Ga5In7O18 (space group P-62m) by r²SCAN -> ρ 6.75 g/cm^3, E_hull (compound itself excluded from the hull) 11 meV/atom, cohesion energy 4.68 eV/atom